Computed values

initially clean Mo(110) after adsorption of 7.2 S atoms per nm², reaction 1/2 S2(g) → S(surface), surface area of 0.84 nm² per cell
functional: rev-vdW-DF2//r²SCAN+rVV10
remark: r2SCAN+rVV10 missed its lab check
avg. reaction energy, zero to current coverage: -3.63 eV
average ΔE of reaction over the coverage range from 4.8 per nm² to the present coverage: -3.33 eV

amorphous HfO₂ with an initial OH coverage of 6.7 nm⁻², after substitution of 5.0 OH/nm² by F, reaction OH(surface) + 1/2 F2(g) → F(surface) + 1/2 O2(g) + 1/2 H2(g), surface area of 1.20 nm² per cell
functional: HSE06//r²SCAN+rVV10
remark: not checked against measurements; a rebuilt layer, which a real surface needn't reach; one patch of a glass that a learned potential made
avg. reaction energy, zero to current coverage: -0.78 eV

rearranged form of fluorinated rutile TiO2(110), with terminal F and bridging F, after replacing 1.7 O per nm² by 2 F each, reaction O(surface) + 2 HF(g) → 2 F(surface) + H2O(g), surface area of 1.15 nm² per cell
functional: RPBE//r²SCAN+rVV10
remark: not checked against measurements; a rebuilt layer, which a real surface needn't reach; sensitive to the slab's thickness
avg. reaction energy, zero to current coverage: -0.88 eV
average ΔE of reaction over the coverage range from 0.9 per nm² to the present coverage: -1.05 eV

fluorine-modified amorphous Al₂O₃ (bare starting surface, 2.7 substitutions/nm², each replacing one O with 2 F), reaction O(surface) + 2 HF(g) → 2 F(surface) + H2O(g), surface area of 1.11 nm² per cell
functional: HSE06//r²SCAN+rVV10
remark: not checked against measurements; a rebuilt layer, which a real surface needn't reach; one patch of a glass that a learned potential made; the slab may be too thin
avg. reaction energy, zero to current coverage: -2.31 eV
average ΔE of reaction over the coverage range from 0.9 per nm² to the present coverage: -2.01 eV